Computed values

We ran HSE06 hybrid DFT on SrLaO4 (Cm) ((100)-plane biaxial strain: +0.75%) and found that its calculated band gap E_g is 0.00 eV.